Computed values

Formula	Space group	Functional	Sizes of the largest moments within atomic spheres (Co) [μB]
RbKCoCl4	P21/m	HSE06	2.58